formula, symmetry, theory, remark, ΔH_f [eV/atom]
IrNi5Zn6, No. 65, HSE06 hybrid DFT, doubtful: it includes the strain energy of another functional's geometry, -0.27